| formula | symmetry | case | functional | result |
|---|---|---|---|---|
| hexagonal Co11Cu3 | P-6m2 | Co-site Au (site 1 of 6), 9.09% Au doping | PBEsol+DMFT | largest lasting moment of a d shell in the paramagnet 1.084 μB; largest instantaneous moment of a d shell 1.692 μB |
| orthorhombic FeNS | Pmn21 | - | PBEsol+DMFT | largest lasting moment of a d shell in the paramagnet 0.691 μB; largest instantaneous moment of a d shell 1.641 μB; mass enhancement of the quasiparticles 2.941 |